DFT results

GeH4/β-Si3N4(0001) with 6.0 F nm⁻² and 6.0 NH nm⁻², coverage 0.67 per nm², intact / r2SCAN+rVV10 / adsorbate net charge from Bader analysis 0.03 e / E_vac(after adsorption) − E_vac(before adsorption) -0.09 eV
Si0.5Ge0.5(100)-(2×1), with one H on each dimer atom, etch step (*GeH)(*Si)2SiH + H2O(g) → (*Si)2SiH(OH) + *GeH2 (H2O breaking the Si-Ge dimer bond), at the Si that starts bonded to H at 1.49, Si at 2.35, Si at 2.36 and Ge at 2.46 Å, whose 2.46 Å bond breaks, 1.22 nm² cell / RPBE//r2SCAN+rVV10 (remark: r2SCAN+rVV10 missed its lab check on barriers; one random arrangement of the alloy) / activation energy Ea with respect to the adsorbed reactant state 1.20 eV / transition-state energy minus the sum of the isolated reactant energies 1.28 eV / backward activation energy Ea,b 1.49 eV / overall energy barrier (largest rise from any state to a later one) 1.28 eV
monoclinic HfO2 (space group P21/c), Ru on Hf's site, charge 0, spin 1, about C1 symmetry, nucleus: O with 1 Ru at 1.92 Å and 2 Hf at 2.07 to 2.16 Å, 1.92 Å from the atom with the most spin / DD-PBE0 on HSE06 geometries / isotropic ¹⁷O HFCC -3.64 MHz / b(¹⁷O) in A∥ = a + 2b -6.35 MHz / ¹⁷O quadrupole coupling constant -4.55 MHz / site spin magnetisation (Voronoi-cell integration) 0.104 electrons
O interstitial in amorphous In-Ga-Zn-O (In:Ga:Zn = 1:2:1), at a site where it rests at charge 0 as a peroxide ion, with O bonded to Zn at 2.04 Å, Zn at 2.04 Å, Zn at 2.05 Å, and O bonded to Ga at 2.01 Å, In at 2.20 Å, Fermi level at the conduction band minimum, against ½O2 / HISS (remark: a learned potential made the glass; not checked against measurements, and a related check on crystals missed; one site in one model) / energy required to form the defect in charge state 0 0.67 eV
reaction RhCp(CO)2* + O* → Rh(CO)2* + cyclo[CH(O)CHCHCHCH]* on Rh(111) precovered with 5.1 O per nm², 1.57 nm² cell / harmonic transition-state theory on RPBE//rev-vdW-DF2 (remark: the barrier may be too low, as DFT didn't follow the whole path; DFT didn't follow the whole path; may be too fast, as any rise to the separated fragments isn't counted) / log10(kf/s⁻¹) at 200 °C, per site at unit coverages -12.3 / log10(kf/s⁻¹) at 300 °C, per site at unit coverages -7.8 / log10(kf/s⁻¹) at 400 °C, per site at unit coverages -4.7
orthorhombic nickel monosilicide (space group Pnma), interstitial He (He_i) diffusion, on the way He takes a site of Si and pushes that atom out, in the fastest direction, along [010], under 1 bar of He, as if the solution stayed dilute and no compound formed / r2SCAN+rVV10 + harmonic transition-state theory on rescaled r2SCAN geometries and vibrations (remark: not checked against measurements) / log₁₀[Φ/(atoms m⁻¹ s⁻¹)] at 100 °C -50.1 / log₁₀[Φ/(atoms m⁻¹ s⁻¹)] at 400 °C -20.5 / log₁₀[Φ/(atoms m⁻¹ s⁻¹)] at 800 °C -6.8
N at the coincidence interface of Ru(0001) with N-terminated wurtzite AlN(000-1), one solute atom per 0.76 nm², matched at 4:3 surface cells, rotated by 30°, AlN strained by 0.5% and 0.5% / PBEsol (remark: the same calculation in r2SCAN missed its lab check; an idealized interface, with no sites tried inside the AlN) / solute-induced change in the work of separation per solute atom in the Rice-Wang model, solute on the Ru side after fracture (negative = embrittling) -2.62 eV
the gas-phase dissociative electron attachment e⁻ + Hacac → acac + H⁻, parent molecule: acetylacetone (enol), acac: the neutral radical of the acetylacetonato ligand / r2SCAN-D4//ωB97X-D3(BJ) (remark: not checked against measurements) / thermodynamic energy threshold E_thr at 0 K 3.29 eV
Ga-doped 3C-SiC (F-43m) with 6.25% of the Si sites substituted (3.0×10²¹ cm⁻³), periodic array of neutral dopants, at the undoped r2SCAN lattice, no spin-orbit coupling / TASK on r2SCAN geometries (remark: not checked against measurements) / Fermi-surface band velocity as a fraction of the undoped band's, corrected for folding by the dopant superlattice 0.96 / fraction of spectral weight remaining in the unfolded band at the Fermi surface (FS) 72 % / Ga band character at EF 7.5 % / contribution of the replaced host atom to the band at the Fermi surface before doping 1.7 %
amorphous In-Ga-Zn-O (In:Ga:Zn = 1:1:2), O atom (bonded to 1 In, 1 Ga and 2 Zn; 3.13 Å from the defect) at interstitial H (charge -1; as a hydroxyl; nearest metals Zn at 2.3 Å, Zn at 2.3 Å, Ga at 2.5 Å, Ga at 2.8 Å and In at 3.0 Å) / HSE06 on r2SCAN geometries (remark: such values missed their lab check; a learned potential made the glass; metals trap two of the electrons, and in HSE06 such forms are almost never as stable as charge +1) / C_Q (e²qQ/h) of ¹⁷O -2.11 MHz
the first transition state in the aqueous cleavage of the Si-N bond of Si(NHSiH3)(OH)2-NHSiH3 (a cluster model of silicon nitride) by OH⁻, 3 further explicit waters, etchant at 1 mol/L, associative path; at this point: Si-O forms / ωB97M-V/SMD//B3LYP-D4 / WBI(Si–N_leaving) 0.76 / IAO net charge q(Si) of the central atom 1.79 e / q_IAO(leaving N) -1.18 e / Wiberg bond order of the Si–O bond being formed 0.23
clean (110) facet of Mo, reaction SiH3(NiPr2) → SiH2(NiPr2)* + H* (SiH3(NiPr2) = (diisopropylamino)silane) at a full inhibitor layer of aniline (bound by aniline → C6H6N* + ½ H2; 2.6 per nm²), 1.54 nm² cell, gas at 10 Pa / transition-state theory on r2SCAN+rVV10 (remark: not checked against measurements; a product has no bond to the surface, and might desorb; other bonds change too; with estimated vibrations) / log10(k_rev/s⁻¹) at 250 °C -6.9